At the HISS level, monoclinic V$_4$Se$_3$S$_5$ (Cm, monoclinic) shows a net spin moment of 0.4 μ_B/atom.

According to r2SCAN+D3(BJ)-ATM, cubic Ba$_2$RuInO$_6$ (Fm$\bar{3}$m, cubic) ((111) plane strained biaxially by +1.5%, remaining dimensions unchanged) (remark: not the ground state) has a net spin moment of 0.3 μ_B/atom.

According to PBEsol+SOC, MnZn3Te4 (P-42m) has a net spin moment of 0.0 μ_B/atom.

According to r2SCAN+rVV10, Co9NiIr2 (P-62m) has a net spin moment of 1.5 μ_B/atom.

According to HSEsol, PtNi5 (P-6m2) (-0.75% biaxial strain in the (0001) plane) has a net spin moment of 0.8 μ_B/atom.

At the rMS-RPBEl level, tetragonal PtNi$_2$Pb (I$\bar{4}$m2, tetragonal) (in the unit cell of PtNi$_2$Ga) shows a net spin moment of 0.0 μ_B/atom.

At the r2SCAN meta-GGA level, tetragonal Gd$_3$RhZn$_2$ (P4/mmm, tetragonal) shows a net spin moment of 3.7 μ_B/atom.

At the r2SCAN meta-GGA level, hexagonal TiWS$_2$Te$_2$ (P$\bar{6}$m2, hexagonal) (+1% uniaxial deformation along [11$\bar{2}$0]) (remark: doubtful: the cells may be in different spin or electronic states, so their differences needn't come from the stated change) shows a net spin moment of 0.0 μ_B/atom.

According to SCAN+rVV10, rhombohedral ZrV$_2$N$_3$ (R32, rhombohedral) (in the unit cell of ZrNb$_2$N$_3$) has a net spin moment of 0.2 μ_B/atom.

At the optB86b-vdW level, cubic CmPd$_2$ (Fd$\bar{3}$m, cubic) (remark: not the ground state) shows a net spin moment of 2.3 μ_B/atom.

At the DFT-LDA level, Mg3NiO4 (Pm-3m) (-3% uniaxial strain along [110]) shows a net spin moment of 0.0 μ_B/atom.

According to r2SCAN+rVV10, orthorhombic Mn$_3$CoB$_2$ (Fmm2, orthorhombic) has a net spin moment of 1.3 μ_B/atom.

According to r2SCAN meta-GGA, NaOsF6 (R-3m) has a net spin moment of 0.4 μ_B/atom.

At the DFT-LDA level, orthorhombic MgVO$_3$ (Cmcm, orthorhombic) shows a net spin moment of 0.2 μ_B/atom.

According to DFT-LDA, Sr2Mn2OTe2F2 (I4/mmm) has a net spin moment of 0.0 μ_B/atom.

At the DFT (PBEsol) level, tetragonal NbMnRu$_2$ (P4/mmm, tetragonal) shows a net spin moment of 0.9 μ_B/atom.

According to rev-vdW-DF2, FeCu5Pt2 (I4/mmm) (remark: not the ground state) has a net spin moment of 0.5 μ_B/atom.

At the HSE06 hybrid DFT level, tetragonal VTl$_2$F$_4$ (I4/mmm, tetragonal) ((001) biaxial strain, ε = +1.6%) shows a net spin moment of 0.4 μ_B/atom.

According to PBEsol+SOC, Ti3HfCu2 (P4/mmm) has a net spin moment of 0.2 μ_B/atom.

At the HISS level, tetragonal Sr$_5$EuMg$_2$Ag$_4$ (I4/mmm, tetragonal) shows a net spin moment of 0.6 μ_B/atom.

According to DFT-LDA, orthorhombic Ca$_2$CoO$_3$ (Immm, orthorhombic) has a net spin moment of 0.2 μ_B/atom.

At the WC level, L12 PtNi3 (Pm-3m) shows a net spin moment of 0.6 μ_B/atom. Measurements on it find a saturation moment per atom of 0.38 μB (Cu3Au type (L1_2), ordered, annealed, ordered; extrapolated to 0 K).

At the LDA+U level, Sr2CoZnO2Se2 (P3m1) (-1.5% uniaxial strain along [11-20], other dimensions held) (remark: not the ground state) shows a net spin moment of 0.4 μ_B/atom.

According to r2SCAN+rVV10, L12 FePt3 (Pm-3m) (remark: not the ground state) has a net spin moment of 1.2 μ_B/atom. Experimentally, FePt3 (disordered, Fm-3m) has a saturation moment per atom of 1 μB (disordered by plastic deformation, 24.9 at.% Fe).